When the reaction B(CH3)3(g) → B(CH3)2* + CH3* (dissociative adsorption) at two bonded surface atoms (bare Si and bare Si) on otherwise H-terminated Si(110) (cell cross-section 1.25 nm² parallel to the surface) is calculated with rev-vdW-DF2//r²SCAN+rVV10 (remark: r2SCAN+rVV10 missed its lab check on barriers), the activation barrier from the adsorbed state is 0.29 eV, the saddle-point energy relative to the separated reactants is -0.06 eV, the reverse barrier is 1.71 eV and the overall energy barrier (largest rise from any state to a later one) is 0.29 eV.
We ran rev-vdW-DF2//r²SCAN+rVV10 on the reaction O-WCl4* + SiH4 → O-WHCl3* + SiH3Cl (ligand swap with a co-reactant; following O-H* + WCl5 → O-WCl4* + HCl; the grafted W is bonded to one O and one OH of the surface) on α-cristobalite SiO2(101) with 4.9 Q3 silanols (single Si-OH) per nm² (cell cross-section 1.63 nm² parallel to the surface) (remark: not checked against measurements) and found that its activation barrier from the adsorbed state is 0.84 eV, its saddle-point energy relative to the separated reactants is 0.56 eV, its backward barrier from the adsorbed products is 0.60 eV and its overall activation energy, largest rise from any state to a later one, with desorption included is 0.84 eV.